AgNi2InSb (space group P3m1) (same cell size and shape as CoNi2InSb) was studied in DFT (LDA), where its density of states within about 0.2 eV of the Fermi energy equals 0.321 states/eV per atom. Within WC, MoAs (space group P63/mmc) is found to have a density of states within about 0.2 eV of the Fermi energy of 0.509 states/eV per atom. Cr4Ru (space group I4/m) (+2% (001) biaxial strain) was studied in DFT-HSE06, where its density of states within about 0.2 eV of the Fermi energy equals 0.792 states/eV per atom, its energy relative to the unstrained structure equals 17.42 meV/atom and its direction-averaged in-plane stress σip (positive for tension) equals 11.34 GPa. Within DFT-PBEsol, Ti2VCN2 (space group I4/mmm) is found to have a density of states within about 0.2 eV of the Fermi energy of 0.401 states/eV per atom, a G_VRH of 202.5 GPa, a Hill-averaged Young's modulus of 496.5 GPa, an elastic stiffness constant C11 of 596.9 GPa, an elastic stiffness constant C12 of 228.2 GPa and an elastic stiffness constant C13 of 124.0 GPa. Within DFT-r2SCAN, Ru2Pt (space group P-62m) (same cell size and shape as Ru2Ni) is found to have a density of states within about 0.2 eV of the Fermi energy of 1.007 states/eV per atom, a ħω_p (directional average) of 6.294 eV, a ħω_p,c of 6.662 eV, a direction-averaged resistivity scaling figure of merit (ρ0λ) of 5.793 10⁻¹⁶ Ω m², a resistivity–mean free path product in the basal plane of 6.867 10⁻¹⁶ Ω m² and a ρ × λ parallel to the c axis of 4.411 10⁻¹⁶ Ω m². SrLaAg2Sn2 (space group P-3m1) was studied in DFT-r2SCAN, where its density of states within about 0.2 eV of the Fermi energy equals 0.553 states/eV per atom, its ħω_p (directional average) equals 3.051 eV, its intraband plasma frequency ωp (E ∥ ab) equals 3.155 eV, its ħω_p,c equals 2.831 eV, its direction-averaged resistivity scaling figure of merit (ρ0λ) equals 24.39 10⁻¹⁶ Ω m² and its resistivity–mean free path product in the basal plane equals 24.95 10⁻¹⁶ Ω m². TiNiAg (space group I4mm) was studied in LAK, where its density of states within about 0.2 eV of the Fermi energy equals 0.363 states/eV per atom and its mean Fermi speed equals 4.271 10⁵ m/s. Within DFT-HSE06, ScCdNi4 (space group F-43m) (-1% uniaxial strain along [001]) is found to have a density of states within about 0.2 eV of the Fermi energy of 0.443 states/eV per atom, an energy relative to the unstrained structure of 0.535 meV/atom and a uniaxial stress (+ tensile, − compressive) of -1.335 GPa. Within r2SCAN+rVV10, PbSi3C3Sn (space group Pm) (+1% (001) biaxial strain) is found to have a density of states within about 0.2 eV of the Fermi energy of 0.284 states/eV per atom, an energy relative to the unstrained structure of 2.178 meV/atom and a direction-averaged in-plane stress σip (positive for tension) of 2.261 GPa. NbRuSi (space group P-6m2) was studied in DFT-r2SCAN, where its density of states within about 0.2 eV of the Fermi energy equals 0.493 states/eV per atom and its mean Fermi speed equals 5.647 10⁵ m/s. Within DFT-HSE06, A15 Mo3Sn (space group Pm-3n) is found to have a density of states within about 0.2 eV of the Fermi energy of 0.478 states/eV per atom. TaW3Mo3Al (space group R3) (same cell size and shape as TaNb3Mo3Al) was studied in SCAN, where its density of states within about 0.2 eV of the Fermi energy equals 0.797 states/eV per atom. Nb2Ti2CN2 (space group Imm2) was studied in vdW-DF2, where its density of states within about 0.2 eV of the Fermi energy equals 0.539 states/eV per atom. Within DFT-PBEsol, W3Rh (space group Immm) is found to have a density of states within about 0.2 eV of the Fermi energy of 0.869 states/eV per atom, a mean Fermi speed of 3.731 10⁵ m/s, a G_VRH of 66.38 GPa, a Hill-averaged Young's modulus of 185.8 GPa, a ħω_p (directional average) of 5.332 eV and a direction-averaged resistivity scaling figure of merit (ρ0λ) of 8.900 10⁻¹⁶ Ω m². Within optPBE-vdW, Hf2Mn3Ir (space group R-3m) (-3% (11-20) biaxial strain) (remark: not the ground state) is found to have a density of states within about 0.2 eV of the Fermi energy of 1.040 states/eV per atom, an electron spin polarization in an energy window around EF of 16.06 % and a maximum local spin moment of 1.583 μ_B. SrNb2Pt2 (space group I4/mmm) was studied in DFT-PBEsol, where its density of states within about 0.2 eV of the Fermi energy equals 1.165 states/eV per atom. CaLaPt4 (space group Immm) was studied in DFT-r2SCAN, where its density of states within about 0.2 eV of the Fermi energy equals 0.787 states/eV per atom. Within rSCAN, MgZrRuRh (space group P4mm) is found to have a density of states within about 0.2 eV of the Fermi energy of 0.402 states/eV per atom and a mean Fermi speed of 5.701 10⁵ m/s. TaGaAs (space group P4/nmm) was studied in HSE12s, where its density of states within about 0.2 eV of the Fermi energy equals 0.323 states/eV per atom. Within BEEF-vdW, Sc4As3Se (space group Pm-3m) is found to have a density of states within about 0.2 eV of the Fermi energy of 0.249 states/eV per atom, a G_VRH of 55.01 GPa, a Hill-averaged Young's modulus of 134.8 GPa, an elastic stiffness constant C11 of 187.2 GPa, an elastic stiffness constant C12 of 29.12 GPa and an elastic stiffness constant C44 of 43.00 GPa. Within DFT-r2SCAN, Hf4InB2P (space group P-6m2) is found to have a density of states within about 0.2 eV of the Fermi energy of 0.469 states/eV per atom. Within DFT (LDA), Al2C (space group P-3m1) is found to have a density of states within about 0.2 eV of the Fermi energy of 0.310 states/eV per atom. Within vdW-DF-cx, Zr2Hf3Ir (space group R-3m) is found to have a density of states within about 0.2 eV of the Fermi energy of 0.980 states/eV per atom. Mn2Fe2PdNi (space group P2/m) was studied in PBEsol+SOC, where its density of states within about 0.2 eV of the Fermi energy equals 0.997 states/eV per atom, its maximum local spin moment equals 3.300 μ_B and its largest absolute orbital contribution to an atom's magnetic moment equals 0.054 μ_B. BaLaPd2 (space group P4/mmm) was studied in DFT-r2SCAN, where its density of states within about 0.2 eV of the Fermi energy equals 0.527 states/eV per atom, its mean Fermi speed equals 4.904 10⁵ m/s, its ħω_p (directional average) equals 4.164 eV, its intraband plasma frequency ωp (E ∥ ab) equals 4.482 eV, its ħω_p,c equals 3.443 eV and its direction-averaged resistivity scaling figure of merit (ρ0λ) equals 16.79 10⁻¹⁶ Ω m². Within DFT-HSE06, NiAgPb4 (space group P4/mmm) is found to have a density of states within about 0.2 eV of the Fermi energy of 0.452 states/eV per atom. SrTiPd2Al (space group I-4m2) was studied in MS1, where its density of states within about 0.2 eV of the Fermi energy equals 1.109 states/eV per atom. Within rVV10, PdSnTe4 (space group C2/m) is found to have a density of states within about 0.2 eV of the Fermi energy of 0.382 states/eV per atom, a G_VRH of 11.72 GPa, a Hill-averaged Young's modulus of 32.14 GPa and an isotropic Poisson ratio (VRH) of 0.371. Al (space group Pm-3n) was studied in mBEEF, where its density of states within about 0.2 eV of the Fermi energy equals 0.379 states/eV per atom. Within DFT-PBEsol, GaAl3N3As (space group Cm) (6 GPa) is found to have a density of states within about 0.2 eV of the Fermi energy of 0.089 states/eV per atom. Within vdW-DF3-opt2, AgIn2 (space group P63/mmc) is found to have a density of states within about 0.2 eV of the Fermi energy of 0.354 states/eV per atom. Within WC, MgHfPd2 (space group Fm-3m) is found to have a density of states within about 0.2 eV of the Fermi energy of 0.587 states/eV per atom and a mean Fermi speed of 5.948 10⁵ m/s.